DFT results

We ran PET-OMat-S (machine-learned potential) on tetragonal Ba2ZrTe4 in I4/mmm and found that its c44 is 9.07 GPa, its Voigt-Reuss-Hill Poisson ratio ν_VRH is 0.341, its speed of sound (longitudinal, polycrystalline) is 3.159 km/s, its transverse elastic wave velocity in the polycrystal is 1.551 km/s and its Debye characteristic temperature from elastic data is 152.3 K.
When trigonal HgZnS2 in P3m1 is calculated with SevenNet-0 (machine-learned potential), the c44 is 16.55 GPa, the Voigt-Reuss-Hill Poisson ratio ν_VRH is 0.344, the speed of sound (longitudinal, polycrystalline) is 3.654 km/s, the transverse elastic wave velocity in the polycrystal is 1.780 km/s and the Debye characteristic temperature from elastic data is 207.9 K.